Calculated properties

hybrid DFT (HSE06) predicts that the (101) surface of Au4Cu [I4/mmm] (8.5 Å film) has a calculated E_gap of 0.00 eV.
hybrid DFT (HSE06) predicts that the (001) surface of HfB [Cmcm] (9.6 Å film) has a work function Φ of 3.24 eV.
r2SCAN+SOC gives a neutral Sb vacancy defect (site 2 of 2) in Y5ZrSb6 [C2/m, #12] (36-atom supercell, referenced to the pure elements) (remark: doubtful: it includes the strain energy of another functional's geometry) an E_f of 3.65 eV.
DFT (r2SCAN) gives Sc6Te2Se [C2/m, #12] a volume per atom of 22.8 Å³ per atom.